Calculated properties

Compound	Space group	Case	Theory	Remark	Result
Ti5Si3	P6_3/mcm, hexagonal	Ni impurity, rich limits from the elemental reference phases or the onset of spontaneous vacancy formation, neglecting secondary compound phases	PBEsol on r2SCAN geometries	the same calculation in r2SCAN missed its lab check; a lower electronic state may exist; this route is in doubt	Q (V_Ti mechanism, equilibrium, Ti-rich, from the most stable site) 6.73 eV; Si-rich equilibrium activation enthalpy of diffusion via V_Ti, with its most stable site as the zero of energy 4.07 eV
Ti2N	P42/mnm	dissolved W, rich limits set by the pure elements or spontaneous vacancies, ignoring other compounds	optB86b-vdW on r2SCAN geometries	the same calculation in r2SCAN missed its lab check	Q (V_Ti mechanism, equilibrium, Ti-rich, from the most stable site) 7.13 eV; N-rich equilibrium activation enthalpy of diffusion via V_Ti, with its most stable site as the zero of energy 4.96 eV
TiB2	P6/mmm, hexagonal	Mo impurity, rich limits from the elemental reference phases or the onset of spontaneous vacancy formation, neglecting secondary compound phases	optB86b-vdW on r2SCAN geometries	the same calculation in r2SCAN missed its lab check; may not be converged with the cell's size; this route is in doubt	Q (V_Ti mechanism, equilibrium, Ti-rich, from the most stable site) 11.95 eV; B-rich equilibrium activation enthalpy of diffusion via V_Ti, with its most stable site as the zero of energy 8.66 eV
TiN	Fm-3m, cubic	Na impurity, rich limits from the elemental reference phases or the onset of spontaneous vacancy formation, neglecting secondary compound phases	r2SCAN meta-GGA	this method missed its lab check	Q (V_Ti mechanism, equilibrium, Ti-rich, from the most stable site) 6.02 eV; N-rich equilibrium activation enthalpy of diffusion via V_Ti, with its most stable site as the zero of energy 3.80 eV
TiC	Fm-3m	dissolved Co, rich limits set by the pure elements or spontaneous vacancies, ignoring other compounds	optB86b-vdW on r2SCAN geometries	the same calculation in r2SCAN missed its lab check; this route is in doubt	Q (V_Ti mechanism, equilibrium, Ti-rich, from the most stable site) 9.76 eV; Ti-rich equilibrium activation enthalpy of diffusion via V_C, with its most stable site as the zero of energy 2.14 eV; C-rich equilibrium activation enthalpy of diffusion via V_Ti, with its most stable site as the zero of energy 8.90 eV; Q (V_C mechanism, equilibrium, C-rich, from the most stable site) 4.72 eV